DFT results

1. elementary step HCOOH* ⟶ HCOO* + H* on a Ru(0001) surface precovered with hexafluoroacetylacetonate at 1.3 nm⁻², 1.59 nm² cell, hfac: hexafluoroacetylacetonate: rev-vdW-DF2 (remark: this method missed its lab check on clean surfaces' barriers; an adsorbed state may be short-lived) activation energy from the adsorbed reactant 0.54 eV
2. reaction Ti(N(CH3)2)2Cl2* → Ti(CH3NCH2)(N(CH3)2)Cl2* + H* on Si-terminated C54-TiSi2(111) precovered with 17.6 Ti per nm², 1.36 nm² cell: harmonic transition-state theory on rev-vdW-DF2 (remark: this method missed its lab check on clean surfaces' barriers; the program warned about an electronic state; an adsorbed state may be short-lived; it may split as it lands; may be too fast, as any rise to the separated fragments isn't counted) log10(k_f/s⁻¹) at 200 °C 9.9, log10(k_f/s⁻¹) at 300 °C 10.4, log10(k_f/s⁻¹) at 400 °C 10.9
3. amorphous InZnO_x (In/Zn = 5/1), O atom (bonded to 2 In and 2 Zn; 3.44 Å from the defect) at an O vacancy holding one H (charge +1; as H on metal; the missing O was bonded to 2 In and 2 Zn; nearest metals Zn at 1.9 Å, In at 2.2 Å, In at 2.3 Å, Zn at 2.7 Å and In at 3.8 Å): LAK on r2SCAN geometries (remark: such values missed their lab check; a learned potential made the glass) oxygen-17 quadrupolar coupling C_Q 2.45 MHz
4. O diffusion along the symmetrical [11̄0] tilt boundary (Σ = 3, (111) boundary plane) in body-centred cubic Ta: r²SCAN (remark: this method missed its lab check) E_a along [11̄0], with any defect formation energy included 1.96 eV, E_a along [112̄], with any defect formation energy included 1.96 eV, change in diffusion activation energy from bulk to boundary (direction of lowest activation energy) 0.89 eV, activation energy of the triple product sδD_gb minus that of bulk diffusion (easiest direction) 0.30 eV
5. monoclinic HfO2 (P21/c), Ti on Hf's site next to interstitial Li, net spin 1 μB at charge 0 and 2 μB at charge -1: r2SCAN + one-dimensional multiphonon theory with HSE06 coupling (remark: from an extrapolated curve; near or past the s-wave limit, so it only shows fast capture; such values missed their lab check badly, and real capture can be far faster) direct multiphonon electron capture cross-section at 300 K, charge state 0 2.8e-14 cm²
6. SiCl₂OCH₃ on Si-terminated HfSi(210) (b < c < a setting): rev-vdW-DF2 (remark: this method missed its lab check) E_f vs. CH₄(g), H₂O(g), SiH₄(g), HCl(g) and H₂(g) -3.35 eV
7. perovskite SrZrO₃ with 2 Ga substituting for Zr and 1 O vacancy per 8 formula units, lowest arrangement found, stress-free, space group Amm2: r2SCAN+rVV10 (remark: not checked against measurements) maximum displacement d_max of O from its ideal site 0.58 angstrom
8. 2H-phase WS₂ (P63/mmc) with 4.17% Os-for-W substitution (dopant concentration 7.7×10²⁰ cm⁻³), bulk layered crystal, periodic array of neutral dopants, at the undoped r2SCAN+rVV10 lattice, site symmetry mm2, no spin-orbit coupling: r2SCAN on r2SCAN+rVV10 geometries (remark: not checked against measurements; the valence band edge is ill-defined) center of the conduction-band Os d level relative to the valence band edge 1.35 eV, lower edge of the resonant Os d level in the CB with respect to the VBM 1.09 eV, E_top − E_VBM for the Os d level in the conduction band 1.50 eV, electron occupancy of the resonant Os d level in the CB 0.0 %, Os site-projected character of the CB-resonant Os d state 33 %
9. reaction MoCp(CO)2(NO)* + O* → MoCp(CO)(NO)* + CO2* on Mo(321) precovered with 10.8 O per nm², 1.67 nm² cell: harmonic transition-state theory on optB88-vdW//rev-vdW-DF2 (remark: the same calculation in rev-vdW-DF2 missed its lab check on clean surfaces' barriers; the barrier may be too high, as the path starts above the reactants' lowest state; the layer rearranges into a higher form than its reference, and a lower one may exist; may be too fast, as any rise to the separated fragments isn't counted) log10(k_f/s⁻¹) at 200 °C, per site at unit coverages -18.6, log10(k_f/s⁻¹) at 300 °C, per site at unit coverages -13.1, log10(k_f/s⁻¹) at 400 °C, per site at unit coverages -9.2
10. zinc-blende InP (F-43m), S on P's site next to a vacancy of P, charge +1, spin 1/2, about C1 symmetry, nucleus: S with 3 In at 2.58 to 2.61 Å, part of the defect, 6.27 Å from the atom with the most spin: r2SCAN on HSE06 geometries (remark: this charge is never the stable one) ³³S NQCC 7.60 MHz, ∫(ρ↑ − ρ↓) dV over the atom's Voronoi cell 0.020 electrons
11. AlBr₃ on Al-terminated D0₂₃-ZrAl₃(110): detailed balance with unit sticking on optB88-vdW//rev-vdW-DF2 (remark: the same calculation in rev-vdW-DF2 missed its lab check on binding energies) log10 of the rate constant for desorption in s⁻¹ at 200 °C -7.4, log10 of the rate constant for desorption in s⁻¹ at 300 °C -3.3, log10 of the rate constant for desorption in s⁻¹ at 400 °C -0.4
12. monoclinic Ga₂O₃, substitutional Mo impurity at the Ga site (MoGa), charge 0, spin 3/2, on the Ga site with 6 O at a mean 2.00 Å, about Cs symmetry, nucleus: Mo with 6 O at 2.06 to 2.13 Å, part of the defect and with the most spin: PBEsol on HSE06 geometries ∫(ρ↑ − ρ↓) dV over the atom's Voronoi cell 2.307 electrons
13. elementary step CH₂C(O)CCHCHC* + * → CHC(O)CCHCHC* + H* on Pt(111): harmonic transition-state theory on rev-vdW-DF2 (remark: this method missed its lab check on barriers) log10(k_f/s⁻¹) at 200 °C 7.3, log10(k_f/s⁻¹) at 300 °C 8.3, log10(k_f/s⁻¹) at 400 °C 9.0, log10(k_rev/s⁻¹) at 300 °C, per site at unit coverages 6.6
14. tetragonal P42/nmc HfO₂ with C occupying 1.56% of anion sites and compensating V_O on 1.56% of O sites, stress-free, Hf32CO62 cell: LDA (remark: not checked against measurements; the tetragonal cell is distorted, and is tetragonal only on average) short lattice constant of the pseudocubic cell 5.019 angstrom, intermediate axis length of the pseudocubic unit cell 5.047 angstrom, maximum pseudocubic lattice parameter 5.096 angstrom
15. solid Os(C11H18)(cod) (C11H18 has SMILES C=C(CC(C)=C([CH2-])C)[C-](C)C), molecular crystal, space group P21/c, 4 formula units per primitive cell, hypothetical packing copied from the Ru analogue: r2SCAN+rVV10//rev-vdW-DF2 (remark: the same calculation in rev-vdW-DF2 missed its lab check on differences between like compounds) ΔE_sub (static, no vibrations) 132.8 kJ/mol, ΔH_sub(298 K) estimated as ΔE_static − 2RT 127.8 kJ/mol
16. β-Si3N4(0001) with 6.0 NH2 and 6.0 NH per nm², band of the C-C stretch of CH bonded to two C and Hf (the lower in wavenumber of 2 such; one mode per cell) at the reacting site after the step N-H* + HfCp(NMe2)3 → N-Hf(C5H5)(NMe2)2* + HNMe2, 1.5 nm² cell: GGA-PBEsol (remark: the product may have lower forms) average length of the bonds undergoing the stretching vibration 1.417 angstrom